crystal; case; method; remark; oxygen-17 quadrupolar coupling C_Q [MHz]; η (EFG)
amorphous InGaZnO4 of low density (5.24 g/cm³); "O atom (bonded to 2 In and 1 Zn; 3.96 Å from the defect) at interstitial H (charge +1; as a hydroxyl; nearest metals Zn at 2.7 Å, Zn at 2.7 Å, Zn at 2.7 Å, Zn at 3.5 Å and In at 3.8 Å)"; DFT-r2SCAN; "such values missed their lab check; a learned potential made the glass"; 3.79; 0.61